formula & system & functional & remark & result \\
\hline
clean (110) surface of molybdenum & surface Mo atom (bonded to 10 Mo, and to 2 C and Mg of the adsorbate; 0.1 Å above the adsorbate-free surface's top heavy atom; one of 2 alike) beside intact adsorbed MgCp2, adsorbed at a surface density of 0.89 × 10¹⁴ per cm² & RPBE ΔSCF on r2SCAN+rVV10 geometries & its lab check passed, but had no case like this; partly dissociated, with a bond stretched by over 18% & Mo 3d5/2 core-level binding energy relative to E$_F$ (calibrated against one experimental peak) 227.79 eV; Mo 3d5/2 BE shift from the substrate signal -0.10 eV \\
amorphous Al$_2$O$_3$ with a surface OH density of 7.2 nm⁻² & Mo atom (bonded to 4 N) of intact adsorbed Mo(NtBu)2(NMe2)2, adsorbed at a surface density of 0.45 × 10¹⁴ per cm² & HSE06 ΔSCF on r2SCAN+rVV10 geometries & its lab check passed, but had no case like this; one small patch, and a learned potential made the glass; the surface is metastable, as it has a lower form; its calibration, in a metal, may not carry over; at best metastable, as a reacted form is lower; a bond of the surface opens; less sure for a transition metal in a compound & Mo 3d5/2 BE (vs. E$_{vac}$ of the adsorbate-free surface, one-point calibration to experiment) 236.45 eV \\
clean (0001) surface of cobalt & Mo atom (bonded to O and 4 Cl, and to 2 Co of the surface) of intact adsorbed MoOCl4, adsorbed at a surface density of 1.19 × 10¹⁴ per cm² & r2SCAN ΔSCF on r2SCAN+rVV10 geometries & its lab check passed, but had no case like this; its calibration, in a metal, may not carry over; at best metastable, as a reacted form is lower; about the mean of a spin-split line; may include a change of magnetic state; less sure for a transition metal in a compound & Mo 3d5/2 core-level binding energy relative to E$_F$ (calibrated against one experimental peak) 228.51 eV \\
clean (111) surface of platinum & Mo atom (bonded to 6 C) of intact adsorbed Mo(CO)6, adsorbed at a surface density of 0.94 × 10¹⁴ per cm² & r2SCAN ΔSCF on r2SCAN+rVV10 geometries & its lab check passed, but had no case like this; its calibration, in a metal, may not carry over; at best metastable, as a reacted form is lower; less sure for a transition metal in a compound & Mo 3d5/2 core-level binding energy relative to E$_F$ (calibrated against one experimental peak) 227.84 eV \\